Computed values

Calculations on a regular near-interface C-C bond in SiO₂/polar-face 4H-SiC (model 4) (1.1 Å into the 4H-SiC from interface 1, the Si face, (0001), of 4H-SiC against SiO2, total charge 0, reaction: C-C + H2S → C-SH + H-C) with DFT-r2SCAN (remark: one path at one site in one model; an end point may not be fully relaxed; the path dips below its end; not checked against measurements) yield a reaction energy (final less initial state) of 1.45 eV.
Calculations on an O vacancy near the interface of amorphous SiO2 on β-Ga2O3(-201) (0.4 Å into the amorphous SiO2 from interface 1, total charge +1, reaction: H in the O vacancy → the vacancy + H on a nearby anion) with HISS (remark: one path at one site in one model; an end point may not be fully relaxed; the path dips below its start; the products have a lower arrangement; not checked against measurements) yield a reaction energy (final less initial state) of 2.76 eV.
Calculations on an As dangling bond (backed by one Al, one Ga and one In) near the interface of Al2O3 on As-terminated In0.5Ga0.5As(001) (1.0 Å into the In0.5Ga0.5As from interface 2, the lower As-terminated (001) face of In0.5Ga0.5As against Al2O3, total charge 0, reaction: As-H + HCl → As-Cl + H2) with DFT-r2SCAN (remark: one path at one site in one model; an end point may not be fully relaxed; the path dips below its end; not checked against measurements) yield a reaction energy (final less initial state) of -0.68 eV.
With DFT-HSE06, we obtain for a near-interface As dangling bond with two As-Ga back bonds in Al₂O₃/As-terminated GaAs(001) (0.7 Å into the GaAs from interface 1, the upper As-terminated (001) face of GaAs against Al2O3, total charge 0, reaction: among the atoms of As-H + HF, a step that breaks As-H and F-H and forms As-As and H-H) (remark: one path at one site in one model; the start was held apart, and is no minimum; not checked against measurements) a reaction energy (final less initial state) of -1.35 eV.
Calculations on a Ga DB backed by three N atoms near the interface of SiO₂ with the polar faces of Al₀.₂₅Ga₀.₇₅N (0.6 Å into the Al0.25Ga0.75N from interface 1, the metal face, (0001), of Al0.25Ga0.75N against SiO2, total charge 0, reaction: among the atoms of Ga• + HCl, a step that breaks Ga-Cl, Ga-H, Ga-O and Cl-H and forms Al-Cl and O-H) with RPBE (remark: one path at one site in one model; may include a change elsewhere in the stack; not checked against measurements) yield a reaction energy (final less initial state) of -1.08 eV.
Calculations on a regular Si-Si bond near the SiO₂/Si(001) interface (model 3) (1.6 Å into the Si from interface 1, total charge 0, reaction: Si-Si + HCl → Si-Cl + H-Si) with RPBE (remark: one path at one site in one model; not checked against measurements) yield a reaction energy (final less initial state) of 0.60 eV.
Calculations on a Si•(Si₂Ge) dangling bond near the HfO₂/SiO₂/Si₀.₇₅Ge₀.₂₅(001) interface with the Si₀.₇₅Ge₀.₂₅ held to the Si in-plane lattice (0.4 Å into the Si0.75Ge0.25 from interface 1, the upper (001) face of Si0.75Ge0.25 against SiO2, total charge 0, reaction: Si-H + H′2 → Si-H′ + HH′) with r²SCAN+rVV10 (remark: one path at one site in one model; the same calculation in HSE06 missed its lab check) yield a reaction energy (final less initial state) of 0.35 eV.
Calculations on a vacant N site near the interface of Si₃N₄ on both polar faces of Al₀.₂₅Ga₀.₇₅N (2.3 Å into the amorphous Si3N4 from interface 2, the N face, (000-1), of Al0.25Ga0.75N against Si3N4, total charge +2, reaction: H in the N vacancy → the vacancy + H on a nearby anion) with DFT-HSE06 (remark: one path at one site in one model; not checked against measurements) yield a reaction energy (final less initial state) of 2.15 eV.
With DFT-HSE06, we obtain for an interface-adjacent O vacancy for o-HfO₂(100) on a-SiO₂ (3.0 Å into the orthorhombic HfO2 from interface 1, total charge 0, reaction: among the atoms of the O vacancy + H2, a step that breaks Hf-H and forms Hf-H and Hf-H) (remark: one path at one site in one model; the start was held apart, and is no minimum; not checked against measurements) a reaction energy (final less initial state) of -0.58 eV.
Calculations on an intact Si-O bond near the HfO₂/SiO₂/Si(110) interface (1.0 Å into the amorphous SiO2 from interface 1, the upper (110) face of Si against SiO2, total charge 0, reaction: among the atoms of Si-O + H2O, a step that breaks O-H and forms O-H, O-Hf and Si-O) with RPBE (remark: one path at one site in one model; may include a change elsewhere in the stack; not checked against measurements) yield a reaction energy (final less initial state) of 0.39 eV.
With r²SCAN+rVV10, we obtain for an O vacancy near the interface of SiO2 on Si0.75Ge0.25(001) strained to Si (0.9 Å into the Si0.75Ge0.25 from interface 1, total charge 0, reaction: Si-Si + HCl → Si-Cl + H-Si) (remark: one path at one site in one model; an end point may not be fully relaxed; not checked against measurements) a reaction energy (final less initial state) of -1.14 eV.
Calculations on the oxygen vacancy (V_O) close to the interface of ZnO(112̄0) with amorphous Al₂O₃ (2.3 Å into the ZnO from interface 1, total charge +2, reaction: H in the O vacancy + H on a nearby anion → the vacancy + H2) with HISS (remark: one path at one site in one model; the end was held apart, and is no minimum; the H2 is bound to the site; not checked against measurements) yield a reaction energy (final less initial state) of 1.25 eV.
With HISS, we obtain for a regular Al-O bond near the interface of amorphous Al2O3 on monolayer WSe2 (1.8 Å into the amorphous Al2O3 from interface 1, total charge 0, reaction: among the atoms of Al-O + HF, a step that breaks Al-O and O-H and forms Al-F and O-H) (remark: one path at one site in one model; an end point may not be fully relaxed; may include a change elsewhere in the stack; not checked against measurements) a reaction energy (final less initial state) of 0.73 eV.
Calculations on normal Si-O bond near the interface of a-Hf₀.₅Zr₀.₅O₂ on a-SiO₂ (1.5 Å into the amorphous SiO2 from interface 1, total charge 0, reaction: Si-O + H2O → Si-OH + H-O) with r²SCAN+rVV10 (remark: one path at one site in one model; an end point may not be fully relaxed; may include a change elsewhere in the stack; not checked against measurements) yield a reaction energy (final less initial state) of -0.05 eV.
With DFT-r2SCAN, we obtain for a regular Hf-O bond near the interface of HfO2 on Si(001) (1.7 Å into the amorphous HfO2 from interface 1, the upper (001) face of Si against HfO2, total charge 0, reaction: among the atoms of Hf-O + H2O, a step that breaks Si-O, Hf-O and O-H and forms Si-O, Si-O and O-H) (remark: one path at one site in one model; not checked against measurements) a reaction energy (final less initial state) of 1.44 eV.
Calculations on a Ge dangling bond (backed by three Ge) near the interface of SiO2 on Ge(001) (0.7 Å into the Ge from interface 1, total charge 0, reaction: Ge• + HCl → Ge-Cl + H) with LC-ωPBE (remark: one path at one site in one model; the released atom ends up bonded, not free; an end point may not be fully relaxed; the reactants have a lower arrangement; not checked against measurements) yield a reaction energy (final less initial state) of 0.09 eV.